According to PBEsol+D3, Na4H2O2BrCl [Pm, no. 6] (remark: doubtful) has a directionally averaged hole effective mass (harmonic mean) of 1.191 m_e.